Simulation summary

According to PBEsol, the band of the bend of OH bonded to Si (mixed with the motion of the slab's own bonds; 9 modes per cell) on Si(111), with one OH on each top Si atom (1.2 nm² cell) (remark: not checked against measurements; an idealized termination) has an IR band intensity per simulation cell (electric field along the surface normal) of 270 km/mol.

At the PBEsol level, the band of the Si-O stretch of OH bonded to Si (mixed with the motion of the slab's own bonds; bend of OH bonded to Si; the higher in wavenumber of 2 such; 2 modes per cell) at the reacting site before the step O-H* + O-SiMe2(NMe2)* → (O)2SiMe2* + HNMe2 (earlier: SiMe2(NMe2)2 binds at O-H and loses NMe2 as HNMe2) on a-SiO2 terminated by OH at an areal density of 4.1 nm⁻² (1.5 nm² surface cell) (remark: not checked against measurements; one small patch, and a learned potential made the glass) shows an IR band intensity per simulation cell (electric field along the surface normal) of 120 km/mol.